Computed values

the Ti2InN (0001) (P63/mmc)/WS2 (0001) (P63/mmc) interface was studied in r²SCAN+rVV10, where its shortest film–substrate distance equals 2.45 Å and its dipole potential step across the interface equals 0.485 eV.
the Re (0001) (P63/mmc)/Na2Te (111) (Fm-3m) interface was studied in r²SCAN+rVV10, where its shortest film–substrate distance equals 2.81 Å and its dipole potential step across the interface equals 3.20 eV.
the Co (111) (Fm-3m)/OsSb2 (010) (Pnnm) interface was studied in r²SCAN+rVV10, where its shortest film–substrate distance equals 2.42 Å and its dipole potential step across the interface equals 0.458 eV.
Within r²SCAN+rVV10, the Hf2Ge (211) (I4/mcm)/MgWO4 (010) (P2/c) interface is found to have a shortest film–substrate distance of 2.06 Å and a dipole potential step across the interface of 0.732 eV.